Computed values

amorphous SiO2 with 4.1 OH/nm², reaction O-H* + Ru(EtCp)2 → O-Ru(EtCp)* + EtCpH (Ru(EtCp)2 = bis(ethylcyclopentadienyl)ruthenium) at a full inhibitor layer of tris(dimethylamino)(methyl)silane (bound by SiMe(NMe2)3 + H* → SiC5H15N2* + C2H7N; 1.4 per nm²), at a gas pressure of 10 Pa, in a 1.45 nm² simulation cell by transition-state theory on optB88-vdW//r2SCAN+rVV10 (remark: not checked against measurements; one patch of a glass that a learned potential made; the slab has a lower form; with estimated vibrations) → log10 k_des (k_des in s⁻¹) for the gaseous product at 250 °C 5.7, log10 of the reaction probability at 250 °C -20.3